Computed values

Task: estimate the HSE06+rVV10 on r²SCAN+rVV10 geometries result for one W atom on free-standing pristine monolayer 1H-WSe2, at 2% biaxial tension (remark: the same calculation in r2SCAN+rVV10 missed its lab check; a lower state that displaces an atom of the sheet isn't counted).
Answer: adsorption energy at the most stable site, relative to the isolated atom (positive = bound) 4.54 eV

Q: What does rev-vdW-DF2 on r²SCAN+rVV10 geometries give for Cr adatom on freestanding h-BN monolayer with a B vacancy, biaxially stretched by 4% (remark: the same calculation in r2SCAN+rVV10 missed its lab check)?
A: The adsorption energy at the most stable site, relative to the isolated atom (positive = bound) is 9.61 eV, the E_TS − E_free atom for penetration through the sheet is -9.00 eV, the relative energy of the deepest site (zero: adatom on pristine sheet) is -9.32 eV and the energy at the through-sheet saddle point with respect to an adatom on the defect-free sheet is -8.71 eV.

Q: What does RPBE on rescaled r²SCAN geometries give for a pair of boron and nitrogen interstitials in Cu (Fm-3m) (108-site supercell, 4.35 Å apart, sharing no host neighbours, B beside 6 Cu, N beside 6 Cu) (remark: not checked against measurements; the lone B has another site of nearly the same energy; may not be converged with the k-mesh)?
A: The E_bind (> 0 attractive, < 0 repulsive) is 0.025 eV.

Task: estimate the RPBE on r²SCAN+rVV10 geometries result for one Sb atom on free-standing monolayer h-BN with a four-atom hole (one N and its three neighbours) (remark: the same calculation in r2SCAN+rVV10 missed its lab check).
Answer: adsorption energy at the most stable site, relative to the isolated atom (positive = bound) 4.63 eV and relative energy of the deepest site (zero: adatom on pristine sheet) -4.75 eV

Q: What does r²SCAN+rVV10 give for one Ni atom on free-standing monolayer h-BN with a four-atom hole (one B and its three neighbours) (remark: this method missed its lab check)?
A: The adsorption energy at the most stable site, relative to the isolated atom (positive = bound) is 3.90 eV, the most favorable site energy measured from bulk nickel is 0.95 eV and the relative energy of the deepest site (zero: adatom on pristine sheet) is -3.24 eV.

Task: estimate the HSE06+rVV10 on r²SCAN+rVV10 geometries result for Fe adatom on free-standing 1H-phase MoS2 monolayer with three missing S columns about a single ring (remark: the same calculation in r2SCAN+rVV10 missed its lab check).
Answer: adsorption energy at the most stable site, relative to the isolated atom (positive = bound) 3.98 eV, E_TS − E_free atom for penetration through the sheet -2.07 eV, relative energy of the deepest site (zero: adatom on pristine sheet) -2.94 eV and energy at the through-sheet saddle point with respect to an adatom on the defect-free sheet -1.04 eV

Task: estimate the HSE06+rVV10 on r²SCAN+rVV10 geometries result for one Cu atom on free-standing pristine monolayer h-BN, at 2% biaxial tension (remark: the same calculation in r2SCAN+rVV10 missed its lab check).
Answer: adsorption energy at the most stable site, relative to the isolated atom (positive = bound) 0.28 eV and E_TS − E_free atom for penetration through the sheet 6.34 eV

Task: estimate the r²SCAN+rVV10 result for one Li atom on free-standing monolayer 1H-MoSe2 with two neighbouring empty Se columns (remark: this method missed its lab check).
Answer: adsorption energy at the most stable site, relative to the isolated atom (positive = bound) 3.09 eV, E_TS − E_free atom for penetration through the sheet -1.79 eV, most favorable site energy measured from bulk lithium -1.47 eV, transition-state energy of through-layer migration, bulk lithium as reference -0.17 eV, relative energy of the deepest site (zero: adatom on pristine sheet) -1.49 eV and energy at the through-sheet saddle point with respect to an adatom on the defect-free sheet -0.19 eV

Task: estimate the HSE06+rVV10 on r²SCAN+rVV10 geometries result for one Cu atom on free-standing monolayer 1T-ZrS2 with one S vacancy in the upper face (remark: the same calculation in r2SCAN+rVV10 missed its lab check).
Answer: adsorption energy at the most stable site, relative to the isolated atom (positive = bound) 2.97 eV, E_TS − E_free atom for penetration through the sheet -1.47 eV, relative energy of the deepest site (zero: adatom on pristine sheet) -0.27 eV and energy at the through-sheet saddle point with respect to an adatom on the defect-free sheet 1.23 eV

Task: estimate the PBEsol on rescaled r²SCAN geometries result for Cu on one Al site paired with F displaced from the center of a second, vacant Al site in Al (Fm-3m) (108-site supercell, 3.34 Å apart, on lattice sites 2.82 Å apart, sharing 1 host neighbour, F beside 3 Al) (remark: the same calculation in r2SCAN missed its lab check on indium's pairs in Cu and Ag; takes r2SCAN's k-mesh correction, which is too large for this functional; may include binding to the vacancy beside F; may not be converged with the k-mesh).
Answer: E_bind (> 0 attractive, < 0 repulsive) 0.070 eV

Task: estimate the rev-vdW-DF2 on r²SCAN+rVV10 geometries result for Rh adatom on free-standing 1L 1H-MoS2 with a MoS6 nanopore (one Mo and all six S bonded to it absent) (remark: the same calculation in r2SCAN+rVV10 missed its lab check; includes a lasting relaxation of the sheet; the empty opening is metastable).
Answer: adsorption energy at the most stable site, relative to the isolated atom (positive = bound) 7.72 eV and relative energy of the deepest site (zero: adatom on pristine sheet) -4.43 eV

Q: What does r²SCAN+rVV10 give for one Pt atom on free-standing monolayer 1T-PtSe2 with one Pt vacancy (remark: this method missed its lab check; a much deeper state that heals the lattice may be missing; a lower state that displaces an atom of the sheet isn't counted)?
A: The adsorption energy at the most stable site, relative to the isolated atom (positive = bound) is 5.85 eV, the most favorable site energy measured from bulk platinum is 0.26 eV and the relative energy of the deepest site (zero: adatom on pristine sheet) is -2.31 eV.